Computed values

Task: estimate the DLPNO-CCSD(T)/CBS//B3LYP-D4 plus ωB97M-V/SMD solvation result for the aqueous cleavage of the Si-N bond of Si(NH2)3-NH2 (a cluster model of silicon nitride) by acid hydrolysis with H3O⁺ (no further explicit waters, etchant at 1 mol/L, associative path) (remark: this method missed its lab check; the change with temperature is unreliable; with so few waters the barrier may be far off; ωB97M-V's Si-N barriers are far below those from measured etch rates).
Answer: per-bond log10 TST rate (rate in s⁻¹) for 1 M etchant at T = 80 °C 2.7 and per-bond log10 TST rate (rate in s⁻¹) for 1 M etchant at T = 160 °C 4.3